Simulation summary

Calculations on randomly distributed Zr_Al substitutional defects in AlNi (space group Pm-3m) (2.8 per 100 lattice sites, or 6% of the Al sites) with DFT (PBEsol) yield a typical Zr–Zr nearest-neighbor distance of 4.50 Å, a typical separation of Zr from its nearest Al neighbour of 2.90 Å, a typical separation of Zr from its nearest Ni neighbour of 2.55 Å, a typical Al–Al nearest-neighbor distance of 2.84 Å, a typical separation of Al from its nearest Ni neighbour of 2.46 Å and a typical Ni–Ni nearest-neighbor distance of 2.82 Å.